DFT results

## ordered Mg0.75Hg0.25S (Cmmm)
SCAN results
remark: doubtful
directionally averaged hole effective mass (harmonic mean): 0.486 m₀

## ordered Al0.5Ga0.5OCl (Pmm2)
rVV10 results
remark: doubtful
directionally averaged hole effective mass (harmonic mean): 1.982 m₀